First-principles data

formula & space group & system & method & remark & result \\
\hline
RePtS2Te2 (110) & Imm2, No. 44 & 5.1 Å thick film & PBEsol & - & mean distance to the nearest neighbour 2.396 Å; distance between the film's outermost nuclei 3.218 Å; shortest distance between two atoms 2.258 Å \\
ordered InSe0.5S0.5 & - & Sb dopant on a Se site in a sheet, doped with 11.1% antimony & HSE06 & doubtful: the step to a band edge, which was taken from another method's bands, may not hold here & calculated gap between filled and empty levels 0.192 eV \\